Simulation summary

## aluminum selenide (Al2Se3) (Cc), arsenic substituting for selenium (AsSe) (site 1 of 3), 1 of 18 replaced
PBE+D3(BJ) results
computed widest gap near the Fermi level: 0.894 eV
computed gap between filled and empty levels: 0.193 eV
lab value: undoped Al2Se3 (α, monoclinic, Cc): band gap 3.1 eV

## ordered GaAl0.75In0.25O3 (R3)
PBEsol results
remark: doubtful: it includes the strain energy of another functional's geometry
energy of mixing from GaAlO3 and GaInO3 in the R-3 structure: 31.27 meV/atom

## ordered In0.75Ga0.25Se0.75S0.25 (P3m1)
PBE+D3(BJ) results
volume: 27 Å³ per atom

## Al4P2AsSb (R3m), (11-20) surface, 4.1 Å film
r2SCAN results
ionization potential: 5.9 eV